DFT results

Formula & Case & Method & Remark & Result \\
\hline
α-cristobalite SiO2(101) with 4.9 single silanols per nm² & reaction B-O-H* + ZrCl4 → B-O-ZrCl3* + HCl (next cycle's ligand exchange; following O-H* + BCl3 → O-BCl2* + HCl and then O-BCl2* + H2O → O-BCl(OH)* + HCl and then O-BCl(OH)* + H2O → O-B(OH)2* + HCl; the grafted B is bonded to one O of the surface), 1.63 nm² cell & rev-vdW-DF2//r²SCAN+rVV10 & not checked against measurements & adsorption energy prior to reaction (negative values indicate binding) -0.95 eV; overall reaction energy ΔE (isolated reactants → isolated products) -0.01 eV; energy of the separated products relative to the separated reactants for the best site identified -0.26 eV; energy of the adsorbed products relative to the separated reactants, prior to desorption -0.55 eV; energy change on desorption of the product molecule (adsorbed → gas) 0.54 eV \\
(111)-oriented germanium in which every top surface atom carries one H atom & etch step (*Ge)SiI3 + H2O(g) → *GeH + SiI3(OH)(g) (H2O breaking the last Si-Ge back bond), 1.25 nm² cell & RPBE//r²SCAN+rVV10 & not checked against measurements & pre-reaction adsorption energy (negative = favorable) 0.09 eV; overall reaction energy (isolated reactants to isolated products) -0.94 eV; ΔE (separated reactants → adsorbed products) -0.73 eV; energy required to desorb the volatile reaction product -0.21 eV \\